First-principles data

Crystal	Case	Theory	Remark	Intrinsic domain-wall motion barrier (no defect) for the same wall area [eV]
a proton bound to N at the 180° domain wall on (21-30) in wurtzite AlN	an IDB* with a kink every 2½ cells, whose step moves those kinks, charge +1, one defect per 82 Å² of wall	r2SCAN+rVV10	not checked against measurements	1.025
Ge in place of Al at the 180° domain wall on (21-30) in wurtzite AlN	an IDB* with a kink every 2½ cells, whose step moves those kinks, charge +1, one defect per 82 Å² of wall	HSE06 on r2SCAN+rVV10 geometries	not checked against measurements	1.011
F in place of O at the 180° domain wall on (11-20) in R3c LiNbO3	the Y wall, charge +1, defect at (0.25, 0.625, 0.875) of the non-polar parent's rhombohedral cell, one defect per 82 Å² of wall	PBEsol on r2SCAN+rVV10 geometries	not checked against measurements	0.172
Y dopant on the Zr site at the 180° (100) domain wall in orthorhombic Pca2_1 ZrO₂	with the tetragonal pattern reversed and the polar layers in register, charge -1, defect at (0, 0, 0) of the non-polar parent's cell, one defect per 51 Å² of wall, wall moving with oxygen crossing the cation plane	HSE06 on r2SCAN+rVV10 geometries	not checked against measurements	0.079
N dopant on the O site at the 180° (010) domain wall in orthorhombic Pca2_1 HfO₂	with the tetragonal pattern kept and the polar layers in register, at -1% biaxial strain across the polar axis, charge -1, defect at (0.25, 0.75, 0.25) of the non-polar parent's cell, 3-fold O site, one defect per 53 Å² of wall, wall moving with oxygen staying in its cation tetrahedron	r2SCAN on r2SCAN+rVV10 geometries	not checked against measurements	0.235
defect associate of a vacant Al site and O replacing N at the 180° (213̄0) domain boundary in wurtzite-type AlN	an IDB* with a kink every 2½ cells, whose step moves those kinks, charge -2, defect at (0.333, 0.667, 0) and (0.333, 0.667, -0.5) of the non-polar parent's cell, one defect per 82 Å² of wall	HSE06 on r2SCAN+rVV10 geometries	not checked against measurements	1.011
substitutional La on the Hf site with a paired O vacancy at the 180° domain boundary on the (010) plane in polar Pca2₁ Hf₀.₅Zr₀.₅O₂	with the tetragonal pattern kept and the polar layers in register, cations ordered in planes that alternate along c, charge +1, defect at (0, 0, 0) and (-0.25, -0.25, 0.25) of the non-polar parent's cell, 3-fold O site, one defect per 53 Å² of wall, wall moving with oxygen staying in its cation tetrahedron	HSE06 on r2SCAN+rVV10 geometries	not checked against measurements	0.145
substitutional Al on the Hf site with a paired O vacancy at the 180° domain boundary on the (100) plane in polar Pca2₁ Hf₀.₅Zr₀.₅O₂	with the tetragonal pattern reversed and the polar layers in register, cations ordered in planes that alternate along c, charge +1, defect at (0, 0, 0) and (0.25, -0.25, -0.25) of the non-polar parent's cell, 3-fold O site, one defect per 51 Å² of wall, wall moving with oxygen crossing the cation plane	r2SCAN+rVV10	not checked against measurements	0.112
C on the N site at the 180° domain boundary on the (213̄0) plane in wurtzite AlN	an IDB* with a kink every 2½ cells, whose step moves those kinks, at +2% biaxial strain across the polar axis, charge -1, one defect per 82 Å² of wall	r2SCAN on r2SCAN+rVV10 geometries	not checked against measurements	0.843
K in place of Ba at the 180° domain wall on (100) in tetragonal BaTiO3	with a and b clamped to SrTiO3, charge -1, defect at (0, 0, 0) of the non-polar parent's cell, one defect per 65 Å² of wall, wall moving held flat	LDA on r2SCAN+rVV10 geometries	not checked against measurements; may not be converged with the cell's length	0.350
a proton bound to O at the 180° domain wall on (10-10) in wurtzite ZnO	the zigzag inversion boundary IDB*, charge +1, one defect per 101 Å² of wall, wall moving held flat	PBEsol on r2SCAN+rVV10 geometries	not checked against measurements	1.460
Sc in place of Hf at the 180° domain wall on (100) in polar orthorhombic (Pca21) HfO2	with the tetragonal pattern reversed and the polar layers in register, charge -1, defect at (0, 0, 0) of the non-polar parent's cell, one defect per 51 Å² of wall, wall moving with oxygen crossing the cation plane	r2SCAN+rVV10	not checked against measurements	0.097